DFT results

We ran r2SCAN+SOC on a neutral Al vacancy (next to 4 Rh and 4 Ru) in Ru2RhAl3 in P4/mmm (24-atom cell) and found that its DOS near E_F (about ±0.4 eV) is 0.702 states/eV per atom.

When the neutral point defect Cd_i in H8CdCuO4Cl4 in P-1 (cell size N_atoms = 36) is calculated with r²SCAN, the total spin moment m_s of the cell is 0.001 Bohr magnetons and the maximum atom-resolved spin moment is 0.000 Bohr magnetons.

We ran GGA-PBEsol on Hf3Ta3Zr2V in R3 and found that its V/N is 19.2 Å^3/atom.

When the neutral point defect Vac_Y in YZrSb in I4/mmm (cell size N_atoms = 30) is calculated with LDA, the DOS near E_F (about ±0.4 eV) is 0.946 states/eV per atom.

When WRhPt in I4mm is calculated with r2SCAN+rVV10 (remark: doubtful: it includes the strain energy of another functional's geometry), the formation enthalpy is -0.24 eV per atom.

When ScTiAg4 in P4/mmm is calculated with r²SCAN, the V/N is 17.7 Å^3/atom.

We ran r2SCAN+D3(BJ)+SOC on the neutral point defect Pt_i in Pt5ZnAs in P4/mmm (cell size N_atoms = 28) and found that its DOS near E_F (about ±0.4 eV) is 0.501 states/eV per atom.

We ran HSE12s on Hf substituting for Sc (11-fold site) in Sc6RuP2 in P31m (1 in 18) and found that its DOS near E_F (about ±0.4 eV) is 0.604 states/eV per atom.

When the point defect Ge_P in CsRbCd2P2 in P-3m1 (1 out of 8) is calculated with r2SCAN+rVV10 (remark: doubtful: the moment doesn't fit the electron count, so bands are partly filled on this k-mesh), the total spin moment m_s of the cell is 0.556 Bohr magnetons and the maximum atom-resolved spin moment is 0.177 Bohr magnetons.

We ran HSE06 on a (010)-oriented Ag2SnTe3 surface in Fdd2 (film thickness 20.3 Å) and found that its calculated E_g is 0.71 eV. In the lab, bulk Ag2SnTe3 (phase not stated) shows a band gap of 0.08 eV (electrical).

We ran r2SCAN+SOC on ZrS (zirconium monosulfide) in P4/nmm and found that its formation enthalpy is -1.69 eV per atom.

We ran r2SCAN+rVV10 on a (100)-oriented CsPb2Cl5 surface in Immm (film thickness 6.5 Å) and found that its CBM depth below vacuum is 2.91 eV.

We ran r²SCAN on a (100)-oriented SrPd2ZnAl surface in I-4m2 (film thickness 6.3 Å) and found that its average nearest-neighbor distance is 2.639 Å, its film thickness measured between the outermost atomic centers is 4.312 Å and its shortest nearest-neighbor distance is 2.451 Å.

When a (010)-oriented MnPdTe4 surface in C2/m (film thickness 6.0 Å) is calculated with GGA-PBEsol, the total magnetic moment per atom is 0.63 Bohr magnetons per atom.

When Bi2SnO5 in Cmc2_1 is calculated with r²SCAN, the formation enthalpy is -1.44 eV per atom.

When a film, in (110) orientation, of Ta3Pt4 (~7 Å thick, outermost Ta replaced by Ti) is calculated with GGA-PBEsol, the vacuum work function is 4.77 eV.

When a (110)-oriented Ag9Cu surface in P4/mmm (film thickness 6.1 Å) is calculated with LDA, the calculated E_g is 0.00 eV.

When a 2D sheet of InSbS3 in C2/m (number of layers: 1) is calculated with HISS (remark: doubtful: the result may have an error that comes from the set-up or the analysis), the electron effective mass is 0.33 m₀.

We ran GGA-PBEsol on the (11-20) surface of Ge4S2SeTe in R3m (3.9 Å film) and found that its CBM depth below vacuum is 3.94 eV.

We ran r²SCAN on a (100)-oriented Cd4HgSSe4 surface in Imm2 (film thickness 6.4 Å) and found that its surface energy σ is 0.37 J m-2.

We ran r²SCAN on the neutral point defect Ga_Ge (site 2 of 3) in La2Cu3GaGe4 in P-4m2 (30-atom host supercell, chemical potentials taken from the elemental phases) and found that its E_f is -0.14 eV.

When Ge substituting for P in In2Al2PAs3 in P-4m2 (1 in 4) is calculated with HSE06 (remark: doubtful), the total spin moment m_s of the cell is 1 Bohr magnetons.

We ran AM05 on the neutral point defect Vac_In (site 1 of 3) in In3Ga5P7As in Pmm2 (32-atom host supercell, chemical potentials taken from the elemental phases) (remark: doubtful: it includes the strain energy of another functional's geometry) and found that its E_f is 3.88 eV.

We ran GGA-PBEsol on Ta2NbGaN in Cmc2_1 and found that its calculated E_g is 0.00 eV.